Compound & Symmetry & Theory & Remark & Top optical phonon [cm-1] \\
\hline
RbSc2Cl7 & Cmmm & r2SCAN meta-GGA & without LO-TO splitting & 302 \\